First-principles data

| crystal | system | theory | remark | log10 of the rate constant of the forward reaction in s⁻¹ at 200 °C | log10 of the rate constant of the forward reaction in s⁻¹ at 300 °C | log10 of the rate constant of the forward reaction in s⁻¹ at 400 °C | log10(k_rev/s⁻¹) at 300 °C, per site at unit coverages | log10 of the probability of reaction per surface impingement from the gas at 300 °C |
|---|---|---|---|---|---|---|---|---|
| loss of one H atom from adsorbed SiH₂F₂ to the Mo(110) surface, leaving SiHF₂* and H* | - | harmonic transition-state theory on r2SCAN+rVV10//rev-vdW-DF2 | the same calculation in rev-vdW-DF2 missed its lab check on barriers; it probably has a faster way to split | 12.9 | 12.9 | 12.9 | 10.6 | 0.0 |
| transfer of an hfac ligand from adsorbed AlH₂(hfac) to the Ru(0001) surface to leave adsorbed AlH₂ | hfac: hexafluoroacetylacetonate | harmonic transition-state theory on RPBE//rev-vdW-DF2 | - | 1.0 | 3.1 | 4.6 | 9.6 | -4.6 |